Within r2SCAN, Fe₇Rh₂Ga (space group P4/mmm, #123) is found to have a bulk modulus of 193 GPa. Within r2SCAN, CaCu₅ (space group P6/mmm, #191) is found to have a density of 6.72 g/cm³, an energy above competing phases of -30 meV/atom, a cohesive energy of 3.71 eV/atom and a states at Fermi level of 0.38 per eV per atom.